{"formula": "AgCuBr2", "sg": "P3m1", "case": "(0001) biaxial strain, ε = +1.5%", "xc": "PET-OMat-S (machine-learned potential)", "strain-induced change in total energy [meV per atom]": 1.441, "average in-plane stress (σ_xx + σ_yy)/2 (tensile > 0) [GPa]": 0.583}
{"formula": "HfPtS4", "sg": "P2/m", "case": "-1% biaxial strain in the (100) plane", "xc": "vdW-DF-C09", "strain-induced change in total energy [meV per atom]": 1.937, "average in-plane stress (σ_xx + σ_yy)/2 (tensile > 0) [GPa]": -1.601}
{"formula": "Ni5Au2", "sg": "C2/m", "case": "(001) biaxial strain, ε = -2%", "xc": "EAM (force field)", "strain-induced change in total energy [meV per atom]": 5.138, "average in-plane stress (σ_xx + σ_yy)/2 (tensile > 0) [GPa]": -3.431}
{"formula": "AgCuHgI4", "sg": "P222", "case": "ε_biax = +2.4% in the (100) plane, all other strains zero", "xc": "GFN1-xTB (tight binding)", "strain-induced change in total energy [meV per atom]": 4.844, "average in-plane stress (σ_xx + σ_yy)/2 (tensile > 0) [GPa]": 0.855}
{"formula": "Na3OCl", "sg": "Pm-3m", "case": "(001) biaxial strain, ε = +1%", "xc": "DFT-LDA", "strain-induced change in total energy [meV per atom]": 0.970, "average in-plane stress (σ_xx + σ_yy)/2 (tensile > 0) [GPa]": 0.961}
{"formula": "tin disulfide", "sg": "Fd-3m", "case": "ε_biax = +1% in the (001) plane, all other strains zero", "xc": "DFT (PBE)", "strain-induced change in total energy [meV per atom]": 1.299, "average in-plane stress (σ_xx + σ_yy)/2 (tensile > 0) [GPa]": 0.830}
{"formula": "germanium disulfide", "case": "nanosheet, biaxially strained in plane by +1.6%", "xc": "DFT (PBEsol)", "strain-induced change in total energy [meV per atom]": 4.550, "average in-plane stress σ_2D (+ tensile, − compressive) [N/m]": 1.131}
{"formula": "GeSiO4", "sg": "Cmmm", "case": "-2% uniaxial strain along [100]", "xc": "rigid-ion Morse (force field)", "strain-induced change in total energy [meV per atom]": 4.024, "uniaxial stress σ (positive in tension) [GPa]": -7.476}
{"formula": "FeCo2Pt", "sg": "Pmm2", "case": "uniaxial ε_[010] = +2.4%, ε_⊥ = 0", "xc": "EAM (force field)", "strain-induced change in total energy [meV per atom]": 6.967, "uniaxial stress σ (positive in tension) [GPa]": 7.569}
{"formula": "CSi3", "sg": "P3m1", "case": "+1.2% biaxial strain in the (0001) plane", "xc": "MACE-MPA-0 (machine-learned potential)", "strain-induced change in total energy [meV per atom]": 0.927, "average in-plane stress (σ_xx + σ_yy)/2 (tensile > 0) [GPa]": 0.882}
{"formula": "GeTiO4", "sg": "P-3m1", "case": "uniaxial ε_[11-20] = +2.25%, ε_⊥ = 0", "xc": "rigid-ion Morse (force field)", "strain-induced change in total energy [meV per atom]": 4.990, "uniaxial stress σ (positive in tension) [GPa]": 3.177}
{"formula": "niobium pentoxide", "sg": "P2_1/m", "case": "[100] axis strained uniaxially by -2.4%", "xc": "PET-OMAD-S+D3(BJ) (machine-learned potential)", "strain-induced change in total energy [meV per atom]": 3.166, "uniaxial stress σ (positive in tension) [GPa]": -3.293}